| formula | case | method | remark | transition level above valence band (-1/-2) [eV] | transition level below conduction band (-1/-2) [eV] |
|---|---|---|---|---|---|
| baddeleyite-type HfO$_{2}$ | La$_\text{Hf}$–Cu$_\text{i}$, net spin 1 μB at charge -1 and 0 μB at charge -2 | HSE | one charge is never the lowest (negative U) | 4.82 | 0.90 |